Zr₂FeSi₂ (100) [P4/mbm, tetragonal], 12.3 Å film; r²SCAN; average nearest-neighbour interatomic distance: 2.483 Å; film thickness measured between the outermost atomic centers: 11.45 Å; minimum atomic pair distance r_min: 2.281 Å